At the PBEsol level, Si: silicon with 2 N and 1 H added, in charge state +1, structure b302b5 shows a ΔE vs. initial structure of -0.30 eV.